{"formula": "Mo3MnB4", "sg": "Pm", "xc": "DFT (r2SCAN)", "compression modulus [GPa]": 274}
{"formula": "Ca2HgSe3", "sg": "Cc", "xc": "r2SCAN+rVV10", "compression modulus [GPa]": 40}
{"formula": "MgTi4O9", "sg": "C2/m", "xc": "DFT (r2SCAN)", "compression modulus [GPa]": 171}
{"formula": "NbICl3", "sg": "Immm", "xc": "r2SCAN+rVV10", "compression modulus [GPa]": 17}
{"formula": "La3Y2Bi3", "sg": "P63/mcm", "xc": "r2SCAN+rVV10", "compression modulus [GPa]": 54}
{"formula": "PbSi3Te4", "sg": "R3m", "xc": "r2SCAN+rVV10", "compression modulus [GPa]": 32}
{"formula": "MnP-type PdGe", "sg": "Pnma", "xc": "DFT (r2SCAN)", "compression modulus [GPa]": 137}
{"formula": "LuSnSbO6", "sg": "P312", "xc": "DFT (r2SCAN)", "compression modulus [GPa]": 164}
{"formula": "Li2BeSiO4", "sg": "C2221", "xc": "DFT (r2SCAN)", "compression modulus [GPa]": 115}
{"formula": "LaPaS4", "sg": "R-3m", "xc": "DFT (r2SCAN)", "compression modulus [GPa]": 85}
{"formula": "Mn6Zn2CN", "sg": "P4/mmm", "xc": "DFT (r2SCAN)", "compression modulus [GPa]": 118}
{"formula": "Mo2Fe21C6", "sg": "Fm-3m", "xc": "DFT (r2SCAN)", "compression modulus [GPa]": 250}